Calculated properties

[r²SCAN] α-Al2O3 (R-3c), Hf(Al) center, q = -1: Hf displacement from the ideal lattice site = 0.25 angstrom